DFT results

According to PBEsol + Kubo-Greenwood, randomly placed Pd atoms on Rh sites in Rh (space group Fm-3m) (5.8 per 100 lattice sites, atoms at rest, averaged over directions) has a ρ0 of 3.9 micro-ohm cm and a ratio of residual resistivity ρ0 to defect content of 0.68 μΩ cm per % of sites.
According to PBEsol + Kubo-Greenwood, randomly distributed substitutional Ag on W sites in tungsten (space group Im-3m, no. 229) (N_defects/N_sites = 3.0/100, static ions, directional average) (remark: spin-orbit coupling, which is left out, would probably raise it) has a ρ0 of 24.6 micro-ohm cm and a ratio of residual resistivity ρ0 to defect content of 8.2 μΩ cm per % of sites.
According to PBEsol + Kubo-Greenwood, N atoms dispersed at random in the lattice interstices of titanium trialuminide (space group I4/mmm, no. 139) (6.2 point defects per 100 sites of the D0₂₂ lattice, atomic motion neglected, mean over crystal directions) (remark: not checked against measurements) has a ρ0 of 110 micro-ohm cm and a ratio of residual resistivity ρ0 to defect content of 18 μΩ cm per % of sites.
According to PBEsol + Kubo-Greenwood, randomly distributed substitutional Sn on Ir sites in iridium (space group Fm-3m, no. 225) (N_defects/N_sites = 5.8/100, static ions, directional average) has a ρ0 of 26.3 micro-ohm cm and a ratio of residual resistivity ρ0 to defect content of 4.6 μΩ cm per % of sites.